Computed values

compound	symmetry	system	functional	remark	result
SiSn	P6<sub>3</sub>/mmc	(0001) slab, film thickness: 20.7 Å, termination: H	DFT-PBE	-	calculated band gap 0.39 eV
Ga4Al2Sb3As3	Cm	(010) surface, 18.8 Å film	DFT-PBEsol	-	surface energy 0.60 J/m2
PbGe<sub>5</sub>	C2/m	-	RPBE+D3	-	density of states within about 0.4 eV of the Fermi level 0.199 states/eV per atom
InAl<sub>2</sub>	P-3m1	(10-10) slab, 8.0 Å thin film	DFT-PBEsol	-	work function 3.79 eV
InAlAsSb	R3m	(11-20) slab, 8.6 Å thin film	optB88-vdW	-	ionization potential 5.04 eV
CoNiCu	Imm2	(0 1 0) slab, 5.3 Å thin film	DFT-PBEsol	-	density of states within about 0.2 eV of the Fermi level 1.285 states/eV per atom; spin polarisation near the Fermi level -74.09 %; largest spin moment on one atom 1.840 μB
NaLiIn<sub>2</sub>Te<sub>4</sub>	I422	-	PET-MAD-S 1.6 (machine-learned potential)	-	formation energy -0.70 eV/atom
CaGa<sub>4</sub>O<sub>7</sub>	C2/c	neutral oxygen-site vacancy (V<sub>O</sub>) (site 1 of 4), supercell of 24 atoms	DFT-PBE	-	largest shift of a host atom 0.334 Å
Sr3ZrTiRuO9	P3m1	-	DFT (r2SCAN)	-	density of states within about 0.4 eV of the Fermi level 0.165 states/eV per atom; spin polarisation near the Fermi level -99.29 %; shear modulus (Hill average) 95.41 GPa; Young's modulus (Hill average) 243.5 GPa; highest zone-centre vibration of the computed cell 840.6 cm⁻¹; largest spin moment on one atom 1.122 μB
MgCdZn<sub>4</sub>O<sub>6</sub>	P3m1	manganese substituting for zinc (Mn<sub>Zn</sub>) (site 2 of 4), 25% Mn-doped	PBE+U	-	net spin moment of the cell 4.975 μB; largest spin moment on one atom 4.467 μB
LaTiTaO<sub>6</sub>	P312	(11-20) slab, 7.9 Å thin film	MACE-MPA-0 (machine-learned potential)	-	surface energy 1.09 J/m2
PtAl	-	(110) film, ~13 Å thick	DFT (LDA)	-	density of states within about 0.2 eV of the Fermi level 0.355 states/eV per atom
C	-	sheet	DFT-PBE	doubtful	work function 4.25 eV
Mn<sub>3</sub>Sn	P6<sub>3</sub>/mmc	(0001) slab, 6.4 Å thin film	vdW-DF-C09	-	work function 4.40 eV
GaAlAsBi	R3m	(11-20) slab, 10.8 Å thin film	PBE+D3(BJ)	-	electron affinity 4.20 eV
chalcopyrite CuAlS2	I-42d	(110) surface, 5.7 Å film	DFT-PBE	-	electron affinity 4.57 eV